BiNa [P4/mmm, No. 123] / CHGNet 0.3.0 (machine-learned potential) / volume 30.1 Å³ per atom
SSe₃Sn₄ [Pm3̄m, No. 221], +3.6% biaxial strain in the (111) plane / DFT (PBE) / volume 28.1 Å³ per atom